First-principles data

monoclinic HfO₂ (P2₁/c, #14), Lu-Cu pair (Lu(Hf)–Cuᵢ), charge 0, atom: O with 1 Cu at 1.89 Å, 2 Hf at 2.06 to 2.16 Å and 1 Lu at 2.22 Å, 1.9 Å from the defect / PBEsol ΔSCF on r²SCAN geometries (remark: such values missed their lab check) / O 1s core-level shift relative to the same site in the perfect crystal 0.47 eV / O 1s core-level shift with respect to the site-averaged pristine bulk value 0.23 eV
fully strained Al₀.₂₅Ga₀.₇₅N epilayer on GaN(0001), N atom (bonded to 4 Ga at 1.86 to 2.01 Å; 3.2 Å from the defect's centre; 6.1 Å into the GaN from the interface at the N face (000-1) of GaN) at an N vacancy (charge +3; 6.2 Å into the GaN from the interface at the N face (000-1) of GaN) in a stack / HSE06 ΔSCF (remark: atoms' shifts narrowly missed their lab check; one small model of the interface; the alloy is an ordered stand-in) / N 1s core-level shift relative to the mean binding energy inside defect-free GaN 1.29 eV
hydrogen-terminated Si(001)-2×1 surface, reaction CH3(g) + H* → CH4(g) (abstraction by a radical) at a surface Si atom, 2.36 nm² supercell / HSE06-D3(BJ)//r²SCAN+rVV10 with a ωB97M-V cluster correction (remark: not checked against measurements) / E_ads before reaction (negative = bound) -0.15 eV / ΔE_rxn (separated reactants → separated products) -1.22 eV / relative energy of the adsorbed product state before desorption (separated reactants = 0) -1.37 eV / energy change on desorption of the product molecule (adsorbed → gas) 0.15 eV
a-In-Ga-O (cation ratio In:Ga = 2:1), O atom (bonded to 4 In; 3.66 Å from the defect) at an O vacancy holding one H (charge +1; as H on metal; the missing O was bonded to 3 In and 1 Ga; nearest metals In at 2.2 Å, In at 2.2 Å, In at 2.2 Å, Ga at 2.3 Å and Ga at 4.0 Å) / DFT (r2SCAN) (remark: such values missed their lab check; a learned potential made the glass) / ¹⁷O C_Q -2.04 MHz / quadrupolar asymmetry 0.21
hexagonal NbN (P6̄m2, #187), Sn diffusion by exchange with a vacancy, substituting for Nb, as a complex with a vacant Nb site / DFT (r2SCAN) / Bader charge on Sn in the most stable configuration 1.24 e / magnetic moment of the tin atom in the minimum-energy configuration 0 μB / defect-induced volume change upon relaxation, lowest-energy state 0.5 Å3 / closest Sn-N contact in the lowest-energy structure 2.21 Å
polar orthorhombic (Pca21) ZrO2 with Si on 3.12% of the cation sites and Ti on 3.12% of the cation sites, stress-free, one quasi-random Zr30SiTiO64 cell, uniform polarization reversal through the tetragonal structure / DFT-PBEsol (remark: the same calculation in r2SCAN+rVV10 missed its lab check; the polar phase is strongly distorted; real films switch at far lower fields) / forward-switching intrinsic E_c, from the steepest gradient of the energy–polarization path 9.0 MV/cm / backward intrinsic coercive field (maximum-slope estimate from the switching path) 7.3 MV/cm
a-In-Zn-O (cation ratio In:Zn = 2:1), O atom (bonded to 3 In and 1 Zn; 3.87 Å from the defect) at an O vacancy (charge +2; the missing O was bonded to 4 In and 1 Zn; nearest metals Zn at 2.3 Å, In at 2.4 Å, In at 2.4 Å, In at 2.5 Å and In at 2.8 Å) / DFT (r2SCAN) (remark: such values missed their lab check; a learned potential made the glass; includes a lasting rearrangement of the glass) / ¹⁷O C_Q -1.17 MHz / quadrupolar asymmetry 0.69
wurtzite AlN (P6₃mc, #186), Y-N pair (Y(Al)–Nᵢ), minimum-energy configuration at every charge state / DD-r²SCAN (remark: not checked against measurements) / defect relaxation volume in charge state -1 at E_F = E_VBM 22.2 Å3 / ΔV_rel (q = -1, E_F = E_C) 15.2 Å3 / rate of change of the formation energy with equibiaxial tensile strain in (001), charge -1, Fermi level at the top of the valence band -760 meV/% / strain derivative of the defect formation energy for uniaxial stress along [100] (tensile strain positive), charge state -1, E_F at the VBM, minimum over defect orientations -271 meV/% / formation energy change per unit tensile strain under [100] uniaxial stress, highest value over orientations, q = -1, E_F at the valence band maximum -269 meV/%